DFT results

1. gas-phase dissociation SiMe3(NCO) → SiMe3 + NCO: ωB97M-V//ωB97X-D3(BJ) (remark: not checked against measurements) BDE at 0 K 5.42 eV
2. splitting of a free SiH2BrI molecule into neutral SiH2Br and I fragments: ωB97M-V//ωB97X-D3(BJ) (remark: not checked against measurements) BDE at 0 K 3.10 eV
3. splitting of a free MoHF5 molecule into neutral MoF5 and H fragments: CCSD(T)//ωB97X-D3(BJ) (remark: not checked against measurements; some of this molecule's thresholds have a large triples correction) BDE at 0 K 1.17 eV
4. gas-phase dissociation CoCl(tmeda) → Co(tmeda) + Cl, tmeda: tetramethylethylenediamine: ωB97M-V//ωB97X-D3(BJ) (remark: not checked against measurements; a ground state's spin is unsure) BDE at 0 K 5.22 eV
5. unimolecular gas-phase decomposition of SiCl2(AsH3) to SiCl2 + AsH3: r²SCAN-D4//ωB97X-D3(BJ) (remark: not checked against measurements) BDE at 0 K 0.26 eV
6. unimolecular gas-phase decomposition of Ga(CF3)2 to Ga(CF3) + CF3: PBE0-D3(BJ)//ωB97X-D3(BJ) (remark: not checked against measurements) BDE at 0 K 1.12 eV
7. splitting of a free CoBr3 molecule into neutral CoBr2 and Br fragments: r²SCAN-D4//ωB97X-D3(BJ) (remark: not checked against measurements) BDE at 0 K 2.09 eV
8. the gas-phase dissociation ScCl → Sc + Cl: PBE0-D3(BJ)//ωB97X-D3(BJ) (remark: not checked against measurements; a ground state's spin is unsure) BDE at 0 K 4.64 eV